First-principles data

Task: estimate the DFT (r2SCAN) result for Ta$_{32}$MgCa$_{7}$O$_{88}$ [#149].
Answer: volume per atom 12.8 Å^3/atom

Task: estimate the r2SCAN+rVV10 result for tetragonal AuCsI$_{3}$ perovskite.
Answer: E$_{f}$ -0.82 eV/atom

Q: What does DFT (r2SCAN) give for VZrO$_{4}$ [#13]?
A: The E$_{f}$ is -3.17 eV/atom.

Q: What does hybrid DFT (HSE06) give for Zn$_{4}$Se$_{3}$S [#160]?
A: The calculated E$_{g}$ (direct) is 2.52 eV and the bandgap calculated with spin–orbit coupling (SOC) is 2.39 eV.

Task: estimate the DFT (r2SCAN) result for YRb$_{5}$O$_{4}$ [#59].
Answer: density 3.84 g/cm³, energy relative to the most stable decomposition products 9 meV atom⁻¹ and cohesive energy (E$_{coh}$) 3.73 eV/atom

Task: estimate the DFT (r2SCAN) result for PdLa$_{4}$Si$_{3}$ [#25].
Answer: incompressibility 64 GPa

Q: What does DFT (r2SCAN) give for the (001) surface of LaNb3O9 [P21/m]?
A: The surface energy is 0.71 J m⁻².

Q: What does r2SCAN+U+rVV10 give for MoCoTeO$_{6}$ [#18]?
A: The exfoliation energy E$_{exf}$ (dispersion term omitted) is 14.9 meV/Å².

Task: estimate the hybrid DFT (HSE06) result for In$_{6}$Sr$_{4}$O$_{13}$ [#45].
Answer: net magnetic moment μ 0.00 Bohr magnetons per atom

Q: What does DFT (PBEsol) give for AlHf$_{2}$(112) [#140]?
A: The surface energy is 1.97 J m⁻².

Task: estimate the DFT (r2SCAN) result for RbW2O6 [R3m].
Answer: density 6.65 g/cm³, energy relative to the most stable decomposition products 42 meV atom⁻¹ and cohesive energy (E$_{coh}$) 6.06 eV/atom

Task: estimate the PBE0 result for RhPb$_{7}$Li$_{8}$K$_{8}$F$_{48}$ [#5].
Answer: volume per atom 16.6 Å^3/atom

Task: estimate the DFT (r2SCAN) result for La$_{2}$Sr$_{2}$O$_{5}$(130) [#63] (on: anion).
Answer: E$_{ads}$(H) on an anion 0.27 eV

Task: estimate the DFT (r2SCAN) result for BiHg$_{2}$Cs [#62].
Answer: net magnetic moment μ 0.00 Bohr magnetons per atom

Q: What does DFT (r2SCAN) give for DyTaN2 [Pnma]?
A: The density is 12.33 g/cm³, the energy relative to the most stable decomposition products is 16 meV atom⁻¹ and the Fermi-level density of states is 0.11 per eV per atom.

Q: What does r2SCAN+rVV10 give for Sc5As4Te [Immm]?
A: The net magnetic moment μ is 0.00 Bohr magnetons per atom.

Task: estimate the DFT (r2SCAN) result for Mg$_{16}$Te$_{8}$SeS$_{7}$(114) [#82].
Answer: surface energy 0.48 J m⁻²

Q: What does r2SCAN+U+rVV10 give for CrGaO$_{3}$ [#11]?
A: The maximum magnetic moment on an individual atom is 2.43 Bohr magnetons, the saturation magnetization is 0.00 T and the magnetic energy difference ΔE = E$_{other}$ − E$_{FM}$ (lowest-energy other order) is -5 meV per magnetic atom.

Task: estimate the HSE06+D3 result for MgPSe2S [C2/m].
Answer: volume per atom 21.7 Å^3/atom

Q: What does DFT (r2SCAN) give for PdAu7 [Fm-3m]?
A: The density is 17.95 g/cm³, the energy relative to the most stable decomposition products is 3 meV atom⁻¹, the cohesive energy (E$_{coh}$) is 3.55 eV/atom and the Fermi-level density of states is 0.28 per eV per atom.

Q: What does DFT (r2SCAN) give for Au$_{5}$Cu$_{7}$ [#12]?
A: The net magnetic moment μ is 0.00 Bohr magnetons per atom.

Q: What does DFT (r2SCAN) give for CoMg$_{2}$Gd [#63]?
A: The density is 5.13 g/cm³, the energy relative to the most stable decomposition products is 99 meV atom⁻¹, the cohesive energy (E$_{coh}$) is 3.05 eV/atom and the Fermi-level density of states is 0.69 per eV per atom.

Q: What does the study of doping limits (r2SCAN+rVV10, against HSE06's band edges) give for Be$_{2}$ZnTe$_{3}$ [#9]?
A: The E$_{CBM}$ − E$_{pin}$ for n-type doping is 0.86 eV and the E$_{F}$ − E$_{V}$ at the p-type doping limit is -0.84 eV.

Task: estimate the DFT (r2SCAN) result for interstitial F in Sc6IrO12 [R-3].
Answer: ΔV$_{rel}$(F_i) 9.4 Å³ and ΔM$_{tot}$ of the cell on adding one F atom 1 Bohr magnetons